Simulation summary

Crystal, Space group, Method, Result
Ti4NbAu3, P4/mmm, r2SCAN, states at Fermi level with spin-orbit coupling 0.94 per eV per atom
C16H13NO2, P-1, r²SCAN+rVV10, energy of formation -0.14 eV per atom